[DFT (r2SCAN)] Cd₂Ge₂AsP₃ [No. 5]: shear modulus G = 37 GPa, Young's modulus = 94 GPa
[DFT (r2SCAN)] CoTe [No. 194]: shear modulus G = 45 GPa, Young's modulus = 114 GPa
[r2SCAN+U] Pb8Ti8O23 [Pm]: shear modulus G = 37 GPa, Young's modulus = 93 GPa
[r2SCAN+U] Sr3LaAgMn2O9 [P321]: shear modulus G = 61 GPa, Young's modulus = 156 GPa
[r2SCAN+rVV10] Ir2Te5 [Pbcn]: shear modulus G = 48 GPa, Young's modulus = 124 GPa
[DFT (r2SCAN)] CoHoSb [No. 216]: shear modulus G = 54 GPa, Young's modulus = 134 GPa
[DFT (r2SCAN)] YCa₃O₄ [No. 12]: shear modulus G = 86 GPa, Young's modulus = 211 GPa
[DFT (r2SCAN)] TaWB2 [I41md]: shear modulus G = 223 GPa, Young's modulus = 547 GPa
[DFT (r2SCAN)] Nb₂TiCaBa₄O₁₂ [No. 160]: shear modulus G = 71 GPa, Young's modulus = 181 GPa
[DFT (r2SCAN)] SrPd2Al2 [I4/mmm]: shear modulus G = 21 GPa, Young's modulus = 59 GPa
[r2SCAN+rVV10] chalcopyrite GaSb₀.₅As₀.₅: shear modulus G = 41 GPa, Young's modulus = 101 GPa
[DFT (r2SCAN)] SrAlSn [P-3m1]: shear modulus G = 29 GPa, Young's modulus = 71 GPa